DFT results

compound; symmetry; system; theory; surface energy per unit area [J/m²]
ordered Mg0.4Cd0.6Se; #119; (100) slab; r²SCAN+rVV10; 0.54
Y2BiO2; I4/mmm; (101) surface; r²SCAN+rVV10; 1.03